First-principles data

Sr₁₀Al₄Si₆O in Immm; DFT-r2SCAN; ⟨V_Bader⟩(Sr) 21.4 Å³; ⟨V_Bader⟩(Al) 19.9 Å³; ⟨V_Bader⟩(Si) 47.4 Å³; ⟨V_Bader⟩(O) 16.6 Å³
Zr₂Cu₃ in P4/nmm; DFT-r2SCAN; average interband dielectric loss factor ε″ over the 800–2500 nm band 30
PtTeSe₄ in C2/m; DFT-HSE06; calculated VBM–CBM gap 0.43 eV
Ag₆SiF₁₂ in R-3; DFT-r2SCAN; mean Bader charge on silver atoms 0.98 e; mean Bader charge on silicon atoms 3.41 e; mean Bader charge on fluorine atoms -0.77 e